Calculated properties

When a Pb dopant on a Sb site (PbSb) (9-fold site) in CaCo$_6$Sb$_4$ (P$\bar{6}$m2, #187) (1 out of 12) is calculated with HSE06 (remark: doubtful), the M$_{tot}$ per cell is 25.23 μ_B and the largest atomic spin magnetic moment is 1.682 μ_B.
When a Pt dopant on an Ir site (PtIr) in TiFeIrGa (F$\bar{4}$3m, #216) (1 out of 8) is calculated with r2SCAN+rVV10 (remark: doubtful), the M$_{tot}$ per cell is 1.094 μ_B and the largest atomic spin magnetic moment is 1.151 μ_B.
We ran PBEsol on a neutral vacant Se site (VSe) in CrAsSe (Pca2$_1$, #29) (24-atom supercell) and found that its M$_{tot}$ per cell is 24 μ_B and its largest atomic spin magnetic moment is 3.042 μ_B.
When a Br dopant on an O site (BrO) (site 1 of 2) in SiO$_2$ (P6$_3$22, #182) (1 out of 24) is calculated with PBEsol, the M$_{tot}$ per cell is 1.004 μ_B and the largest atomic spin magnetic moment is 0.171 μ_B.
We ran PBEsol+U on Zr substituting for V in CsVN2 (Fd-3m) (1 in 8) (remark: doubtful) and found that its M$_{tot}$ per cell is 0.185 μ_B and its largest atomic spin magnetic moment is 0.013 μ_B.
When a P dopant on an O site (P$_{O}$) in scheelite-type YVO$_4$ (1 out of 16) is calculated with r²SCAN, the M$_{tot}$ per cell is 1 μ_B and the largest atomic spin magnetic moment is 0.368 μ_B.
When a neutral vacant B site (VB) (next to 3 As and 1 Sb) in B$_6$P$_2$AsSb$_3$ (P3m1, #156) (48-atom supercell) is calculated with PBEsol (remark: doubtful), the M$_{tot}$ per cell is 0.173 μ_B and the largest atomic spin magnetic moment is 0.011 μ_B.
When W substituting for Mo in Mo2Ru3Ni (P-6m2) (12.5% W) is calculated with OFR2 (remark: doubtful), the M$_{tot}$ per cell is 1.951 μ_B.
When a Fe dopant on a Ga site (FeGa) in TlSe-type In$_{0.5}$Ga$_{0.5}$Te (I4/mcm, #140) (1 out of 8) is calculated with B3PW91 (remark: doubtful), the M$_{tot}$ per cell is 3 μ_B.
We ran RS-DDH on a Se dopant on a Cl site (SeCl) in K$_2$MnCl$_6$ (Fm$\bar{3}$m, #225) (1 out of 24) and found that its M$_{tot}$ per cell is 13 μ_B and its largest atomic spin magnetic moment is 3.349 μ_B.
When a neutral Mg-on-Sn antisite (MgSn) in MgGa$_2$SnN$_4$ (Pm, #6) (32-atom supercell) is calculated with PBEsol (remark: doubtful: the moment doesn't fit the electron count, so bands are partly filled on this k-mesh), the M$_{tot}$ per cell is 1.864 μ_B and the largest atomic spin magnetic moment is 0.515 μ_B.
We ran r2SCAN+rVV10 on a Co dopant on a Ge site (CoGe) in thortveitite-type In$_2$Ge$_2$O$_7$ (1 out of 8) and found that its M$_{tot}$ per cell is 5 μ_B and its largest atomic spin magnetic moment is 3.092 μ_B.
We ran r2SCAN+D3(BJ)-ATM on a W dopant on a Ca site (WCa) in cubic antiperovskite Ca$_3$GeO (Pm$\bar{3}$m, #221) (1 out of 24) (remark: doubtful: the moment doesn't fit the electron count, so bands are partly filled on this k-mesh) and found that its M$_{tot}$ per cell is 3 μ_B and its largest atomic spin magnetic moment is 1.705 μ_B.
We ran r2SCAN+rVV10 on an As dopant on an O site (AsO) in NiTiO$_3$ (R3c, #161) (1 out of 24) (remark: not the ground state) and found that its M$_{tot}$ per cell is 15 μ_B and its largest atomic spin magnetic moment is 1.663 μ_B.
We ran PBEsol+U on a neutral H interstitial (H$_{i}$) in BaTiF$_5$ (C2/c, #15) (42-atom supercell) and found that its M$_{tot}$ per cell is 5 μ_B and its largest atomic spin magnetic moment is 0.920 μ_B.
When a neutral Cl vacancy in RbScGeCl6 (P312) (27-atom cell) is calculated with PBEsol, the M$_{tot}$ per cell is 1 μ_B and the largest atomic spin magnetic moment is 0.151 μ_B.
When a Te dopant on a Nb site (TeNb) in tetragonal YNbO$_4$ (1 out of 10) is calculated with r2SCAN+rVV10, the M$_{tot}$ per cell is 1 μ_B and the largest atomic spin magnetic moment is 0.166 μ_B.
We ran PBEsol on a Mn dopant on a Fe site (MnFe) in Na$_3$FeF$_6$ (P2$_1$/c, #14) (1 out of 4) and found that its M$_{tot}$ per cell is 19 μ_B and its largest atomic spin magnetic moment is 4.036 μ_B.
When a neutral Na-on-La antisite (site 1 of 2) in NaLa2TaO6 (R3) (30-atom cell) is calculated with HSE06, the M$_{tot}$ per cell is 2 μ_B.
When Ti substituting for Sr (10-fold site) in Sr3V2O8 (R-3m) (1 in 6) is calculated with mBEEF, the M$_{tot}$ per cell is 2 μ_B and the largest atomic spin magnetic moment is 1.639 μ_B.
When a B dopant on a C site (BC) (site 2 of 3) in GeSi$_5$C$_5$Sn (P3, #143) (1 out of 30) is calculated with r2SCAN+D3(BJ)-ATM (remark: doubtful: the moment doesn't fit the electron count, so bands are partly filled on this k-mesh), the M$_{tot}$ per cell is 0.555 μ_B and the largest atomic spin magnetic moment is 0.084 μ_B.
We ran r2SCAN+rVV10 on Mn substituting for Zn in ZnSiO3 (Ibam) (1 in 8) and found that its M$_{tot}$ per cell is 5 μ_B and its largest atomic spin magnetic moment is 4.189 μ_B.
We ran PBEsol on Se substituting for Cl (site 1 of 2) in Rb2ReFCl5 (I4mm) (1 in 20) and found that its M$_{tot}$ per cell is 9 μ_B and its largest atomic spin magnetic moment is 1.497 μ_B.
When a neutral Ga vacancy (site 3 of 3) in Sc2In3Ga3N8 (Cm) (32-atom cell) is calculated with PBEsol (remark: doubtful: the cell, or its vacuum, may be too small for this result), the M$_{tot}$ per cell is 1 μ_B and the largest atomic spin magnetic moment is 0.317 μ_B.